Computed values

Compound	Space group	System	Theory	Remark	Result
tetragonal Ag₅Cu₃ intermetallic	P4/mmm	[110] axis strained by +1.5%, remaining dimensions unchanged	EAM (force field)	without LO-TO splitting	highest-frequency Γ mode without LO–TO splitting 231 1/cm
alpha-boron suboxide	-	external pressure of 2 GPa	SCAN	-	calculated band-gap energy 2.15 eV
rhombohedral NaBiSe₂ (sodium bismuth selenide)	R3m	-	DFT-PBEsol	doubtful	frequency of the lowest Γ-point optical mode (negative values denote imaginary frequencies) 80.86 1/cm; average electronic part of the relative permittivity 10.64; n∞ (orientational average) 3.262
cubic ScAu₂Cd intermetallic	Fm-3m	-	hybrid DFT (HSE06)	-	calculated band-gap energy 0.00 eV
monoclinic CsRbAuP (cesium rubidium gold phosphide)	P2₁/m	-	DFT-PBEsol	-	elastic Debye temperature θD 121.9 K
W2HfSi2C5	P3m1	-	hybrid DFT (HSE06)	-	E_form 0.30 eV atom⁻¹
tetragonal Ni₄PdPt₃ intermetallic	I4/mmm	-	PET-OMat-S (machine-learned potential)	-	B0 203 GPa
Be5STe4	Imm2	-	DFT-PBEsol	-	frequency of the lowest Γ-point optical mode (negative values denote imaginary frequencies) 68.78 1/cm; average electronic part of the relative permittivity 7.287; n∞ (orientational average) 2.699
hexagonal CuInBi intermetallic	P6₃mc	-	vdW-DF3-opt2	-	E_form 0.11 eV atom⁻¹
Mg2ScZn	F-43m	-	PET-OMat-S (machine-learned potential)	-	B0 50 GPa
triclinic BaPtTe₆ (barium platinum telluride)	P-1	-	DFT-PBEsol	doubtful: this method may have relaxed the cell to another structure than the given one; without LO-TO splitting	highest-frequency Γ mode without LO–TO splitting 180 1/cm
monoclinic ordered Zn₀.₅Cd₀.₅P₂	Pc	under +4.5% shear between [010] and [001]	PET-OMat-S (machine-learned potential)	-	strain energy per atom 4.770 meV/atom; τ_shear 1.540 GPa